First-principles data

Compound, Symmetry, Case, Theory, Remark, Result
tantalum nitride, "P-6m2, no. 187", "one I atom captured by the N monovacancy, I coordination: 6 Ta + 8 N, vacancy E_f included, I ref.: HI with H2 evolved, N ref.: pure element", RPBE on rescaled r²SCAN geometries, "not checked against measurements; the small cell strains the trapped impurity, raising its energy", solution energy (without zero-point energy) 11.95 eV; solution energy (with zero-point energy from r2SCAN) 12.00 eV
reaction of the SiGe model cluster SiH(GeH3)2-GeH3 with HF2⁻ and NH4⁺ in water that breaks the Si–Ge bond, -, "3 additional explicit water molecules, 1 M preassociated etchant, associative pathway", LC-ωPBE-D3(BJ)/SMD//B3LYP-D4, this method missed its lab check, "Gibbs energy of the reactant complex relative to the separated reactants (25 °C) 21.7 kJ/mol; Gibbs energy of the first transition state relative to the separated reactants (Si-F forms and 2 H transfers, 25 °C) 79.7 kJ/mol; Gibbs energy of the first intermediate relative to the separated reactants (adduct, 25 °C) 74.9 kJ/mol; Gibbs energy of the second intermediate relative to the separated reactants (with the bond broken and a new group on the center, 25 °C) 117.3 kJ/mol; Gibbs energy of the third transition state relative to the separated reactants (H transfer, 25 °C) 110.9 kJ/mol; Gibbs energy of the product complex relative to the separated reactants (25 °C) -24.5 kJ/mol"
a single Ir adatom on monolayer MoS2 under 3% of biaxial tension, -, -, r²SCAN+rVV10, -, distance to the nearest Mo atom (at its lowest site) 2.23 Å; height above the clean surface's outermost atom (at its lowest site) -0.03 Å; Bader charge (at its lowest site) -0.08 e; magnitude of its Hirshfeld spin moment (at its lowest site) 0.26 μB
the aqueous cleavage of the Si-C bond of SiF3-C(SiH3)3 (a cluster model of SiC or SiCO) by F⁻, -, "3 further explicit waters, etchant at 1 mol/L, associative path", PBE0-D3(BJ)/SMD//B3LYP-D4, "this method missed its lab check; rough, as its top isn't a saddle", "Gibbs energy barrier at 25 °C (largest rise from the reactants or any minimum reached first) 89.8 kJ/mol; log10 of the Eyring rate per bond in s⁻¹ (25 °C, 1 mol/L of etchant) -2.9"
amorphous GaZnO_x (Ga/Zn = 1/2), -, "Ga atom (bonded to 4 O; 3.54 Å from the defect) at an O vacancy holding one H (charge +1; as H on metal; the missing O was bonded to 1 Ga and 3 Zn; nearest metals Zn at 1.8 Å, Zn at 1.9 Å, Zn at 2.8 Å, Ga at 3.0 Å and Zn at 3.2 Å)", r²SCAN, "not checked against measurements; a learned potential made the glass; includes a lasting rearrangement of the glass; without the cell's charged background, about 0.2 eV higher per unit of positive charge; with the core hole its sign may differ", initial-state Ga 1s binding-energy shift (relative to its element's mean in the defect-free film) 0.05 eV; initial-state Ga 1s binding-energy shift (relative to the same atom without the defect) -0.02 eV
IGZO, "P2/m, no. 10", "Li_Zn-Sn_Ga complex, Ga and Zn ordered in rows, charge +1, spin 1/2, about C1 symmetry, nucleus: O with 2 Ga at 1.97 to 1.98 Å and 1 Li at 2.14 Å, with the most spin", DD-PBE0 on HSE06 geometries, -, isotropic ¹⁷O hyperfine coupling a -52.0 MHz; axial ¹⁷O hyperfine coupling b (A∥ = a + 2b) -125 MHz; quadrupole coupling eQVzz/h of ¹⁷O -12.6 MHz; net spin on the atom (in its Voronoi cell) 0.816 electrons
(0001)-oriented β-Si3N4 with 6.0 NH2 and 6.0 NH surface species per nm², -, "band of the Si-N stretch of NH2 bonded to Hf and Si (4 modes per cell) at the reacting site after the step N-HfCl3* + NH3 → N-HfCl2(NH2)* + HCl (earlier: HfCl4 binds at N-H and loses Cl as HCl), computational cell 1.5 nm² in area", r²SCAN+rVV10, "the product may have lower forms; less sure, as it couples to atoms that were held", share of the named motion in the band 55 %
w-aluminum nitride, -, "Ir_Al center, M_tot = 2 μ_B at q = 0, M_tot = 3 μ_B at q = -1", HSE06, -, transition level above valence band (0/-1) 3.19 eV; transition level below conduction band (0/-1) 2.40 eV
bulk AlP (F-43m) in which 1.56% of the phosphorus sites are occupied by selenium (impurity density 3.8×10²⁰ cm⁻³), -, "non-SOC calculation, ordered array of neutral impurities, host at its undoped r2SCAN lattice constants", TASK on r²SCAN geometries, not checked against measurements, Fermi level above the conduction band edge (undoped host with as many electrons in rigid bands) 0.245 eV; density of states at the Fermi level (undoped host with as many electrons in rigid bands) 2.5e+21 per eV per cm³
antipolar orthorhombic (Pbca) HfO2 with S on 1.56% of the anion sites, -, "stress-free, Hf32O63S cell", LDA, not checked against measurements, shortest edge of the pseudocubic cell 4.966 Å; middle edge of the pseudocubic cell 5.009 Å; longest edge of the pseudocubic cell 5.195 Å
Ga on As's site near the interface of Al2O3 on As-terminated GaAs(001), -, "3.4 Å into the GaAs from interface 2, the lower As-terminated (001) face of GaAs against Al2O3, at a site bonded to 4 Ga", HISS, one site in one model; shallow levels aren't counted, stable charge with the Fermi level at the VBM of GaAs 0.00 e; stable charge with the Fermi level at the CBM of GaAs -2 e
zirconium-doped wurtzite ZnO (4.17% of the cation sites) with 4.17% compensating cation vacancies, -, "fully relaxed Zn44Zr2O48 supercell, one special quasi-random structure", r²SCAN, the same calculation in r2SCAN+rVV10 missed its lab check, optical permittivity perpendicular to c 4.22; optical permittivity along c 4.29
α-alumina, "R-3c, no. 167", "Ga_Al-V_Al complex, charge -2, spin 1/2, about C1 symmetry, nucleus: Al with 6 O at 1.86 to 1.94 Å, 1.89 Å from the atom with the most spin", PBEsol on HSE06 geometries, -, quadrupole coupling eQVzz/h of ²⁷Al -2.74 MHz; net spin on the atom (in its Voronoi cell) -0.003 electrons
AuSn, P63/mmc, "NiAs-type structure, in shear on (0001) along [1-100], other stresses relaxed", RPBE, -, true shear stress (at 14% shear strain) 2.08 GPa; true shear stress (at 17.5% shear strain) 1.61 GPa
clean (10-10) surface of GaN, -, "surface Ga atom (bonded to 4 N, and to Al of the adsorbate; 1.1 Å below the adsorbate-free surface's top heavy atom) beside reacted AlMe3 (split into CH3Al (on Ga and N) and 2 × CH3 (on Ga)), at a coverage of 1.01/nm²", HSE06 ΔSCF on r²SCAN+rVV10 geometries, "its lab check passed, but had no case like this; other products may be lower", core-level Ga 2p3/2 binding-energy shift (relative to the substrate's own line) 0.22 eV
the gas-phase ion-pair formation e⁻ + PdCp2 → PdCp⁺ + Cp⁻ + e⁻, -, -, r²SCAN-D4//ωB97X-D3(BJ), not checked against measurements; a ground state's spin is unsure, thermochemical threshold energy at 0 K 7.74 eV
A-type lanthanum oxide, -, "Al_La-Zr_La complex, global-minimum configuration found for each charge state", DD-r²SCAN, not checked against measurements, transition level above valence band (+1/-1) 5.18 eV; pressure coefficient of the transition level's height above the valence band (+1/-1) 8 meV/GPa; pressure coefficient of the transition level's depth below the conduction band (+1/-1) -5 meV/GPa
Cu2O, Pn-3m, interstitial Mn, r²SCAN, the guest may have taken a host atom's site, "distance from the Mn atom to its nearest neighbour, O (charge +1) 1.90 Å"
"bare tetragonal SrTiO3(001), TiO2-ended", -, "ordered monolayer of the phosphonic acid C12H27O3P (R-PO(OH)2 → RPO3H* + H*, R = dodecyl, H* on a surface anion), 2.2 molecules per nm², 2 per cell", rev-vdW-DF2, -, number of gauche bonds in the tails 0 per cell; mean number of bonds to the surface 2 per molecule; mean bond length from the molecule's O to the surface's Ti 2.00 Å
α-cristobalite SiO2(101) with 4.9 Si-CH3 per nm², -, "etch step (*O)3Si(CH3) + HF(g) + H2O(g) → (*O)2SiF(CH3) + *OH + H2O(g) (HF breaking the Si-O back bond, with H2O as the proton's relay), 1.63 nm² cell", r²SCAN+rVV10, not checked against measurements; a better way to the gas may need less, desorption energy of the gaseous product 0.20 eV
AlH3(N(CH3)3) adsorbed on Al-terminated RuAl(100) precovered with 2.5 Me-amd per nm², -, "1.61 nm² cell, Me-amd: N,N'-dimethylacetamidinate", rev-vdW-DF2, this method missed its lab check on clean surfaces, adsorption energy (negative if bound) -1.61 eV
zinc-blende Si0.5Ge0.5, -, "Fe_Si center, chemically ordered alloy, net charge 0, total spin 2, point group approx. C3v", PBEsol on HSE06 geometries, not a gapped ground state in this method, net spin on all the Fe atoms 3.26 electrons; net spin on all the Ge atoms 0.40 electrons; net spin on all the Si atoms 0.34 electrons
magnesium oxide, "Fm-3m, no. 225", "Sc_Mg-Ti_Mg complex, charge +1, spin 1, about C2v symmetry, nucleus: O with 1 Sc at 2.13 Å and 5 Mg at 2.13 Å, 4.65 Å from the atom with the most spin, mean of 2 alike", HSE06, -, principal ¹⁷O hyperfine value (smallest in size) 0.23 MHz; principal ¹⁷O hyperfine value (middle in size) 0.32 MHz; principal ¹⁷O hyperfine value (largest in size) -0.68 MHz; core-polarization part of the isotropic ¹⁷O hyperfine coupling 0.20 MHz
the aqueous reaction SiF3(CH2F) + H2O → CH3F + SiF3(OH), -, "undissociated molecules at 1 mol/L in pure water, no explicit solvent", r²SCAN-D4/SMD//B3LYP-D4, checked against only a few measurements, Gibbs energy of reaction at 25 °C -125.6 kJ/mol
gaseous Hf(OMe)4(OH2), -, name: aquatetramethoxohafnium, G0W0@ωB97X-D3(BJ)//ωB97X-D3(BJ), not checked against measurements, "binding energy of occupied level 7 (counted from the highest, with levels of like energy grouped) 15.1 eV; binding energy of occupied level 8 (counted from the highest, with levels of like energy grouped) 15.2 eV; binding energy of occupied level 9 (counted from the highest, with levels of like energy grouped) 15.4 eV; binding energy of occupied level 10 (counted from the highest, with levels of like energy grouped) 15.4 eV; binding energy of occupied level 11 (counted from the highest, with levels of like energy grouped) 15.8 eV; binding energy of occupied level 12 (counted from the highest, with levels of like energy grouped) 19.4 eV"
amorphous InGaO_x (In/Ga = 2/1), -, "O atom (bonded to 2 In and 1 Ga; to 2 In and 2 Ga without the defect; 1.67 Å from the defect) at interstitial H (charge -1; as a hydroxyl; nearest metals Ga at 2.4 Å, In at 2.5 Å, In at 2.6 Å, In at 2.6 Å and In at 2.9 Å)", HSE06 on r²SCAN geometries, "such values missed their lab check; a learned potential made the glass; it may ionize in a larger cell; metals trap two of the electrons, and in HSE06 such forms are almost never as stable as charge +1", quadrupole coupling C_Q of ¹⁷O 3.37 MHz
O at an interstitial site in amorphous In-Zn oxide (In:Zn = 5:1 at. ratio), -, site average, DD-PBE0, a learned potential made the glass; not checked against measurements; it may sooner change its charge at most sites; a lower hop is often missed, "lowest single-hop barrier (charge -2, the spare oxide ion moves on) 0.86 eV; lowest single-hop barrier (charge 0, the O-O bond passes to another pair of O) 1.52 eV"
bare CuO(111), -, "reaction Cu* + TiF4(g) → [1 Ti in Cu's place, with 2 F adsorbed]* + CuF2(g) at a top Cu atom (originally bonded to 3 O), 1.39 nm² cell", rev-vdW-DF2//r²SCAN+rVV10, not checked against measurements; its electronic state is in doubt; r2SCAN+rVV10 distorts this crystal's cell, reaction energy of the conversion 2.10 eV
Nb4N3, "I4/mmm, no. 139", migration of the Sn interstitial, r²SCAN, -, Bader charge of Sn (in the lowest state) -0.55 e; magnetic moment of Sn (in the lowest state) 0 μB; relaxation volume (in the lowest state) 21.9 Å³; shortest Sn-Nb distance (in the lowest state) 2.50 Å; shortest Sn-N distance (in the lowest state) 3.04 Å
"sulfur-substituted monoclinic Hf0.5Zr0.5O2, space group P21/c, with S on 6.25% of anion sites", -, "fully relaxed Hf16Zr16O60S4 supercell, one special quasi-random structure", r²SCAN, not checked against measurements, energy relative to the polar Pca21 phase -68.7 meV per formula unit
surface reaction CH3N(CH2)NH_ads → CH3N(CH)NH_ads + H_ads on single-crystal Pt(111), -, -, harmonic transition-state theory on RPBE//rev-vdW-DF2, -, "log10 of the forward rate constant in s⁻¹ (200 °C) 13.0; log10 of the forward rate constant in s⁻¹ (300 °C) 13.1; log10 of the forward rate constant in s⁻¹ (400 °C) 13.1; log10 of the backward rate constant in s⁻¹ (300 °C, per site at unit coverages) 8.6"
Si vacancy with added 3 H near the interface of pseudomorphic Si0.5Ge0.5 on Si(001), -, 3.4 Å from interface 1 on the Si side, TASK, one site in one model; shallow levels aren't counted, stable charge with the Fermi level at the VBM of Si0.5Ge0.5 0.00 e; stable charge with the Fermi level at the CBM of Si0.5Ge0.5 -1 e